Simulation summary

## MgCdZnS₃ in No. 160
r²SCAN results
lowest optical phonon at the zone centre (negative if imaginary): 45.01 cm⁻¹
mean lattice thermal conductivity at 300 K: 8.957 W/(m K)
lattice thermal conductivity across the c axis at 300 K: 10.15 W/(m K)
lattice thermal conductivity along the c axis at 300 K: 6.566 W/(m K)
mean lattice thermal conductivity at 300 K with a single isotope of each element: 9.307 W/(m K)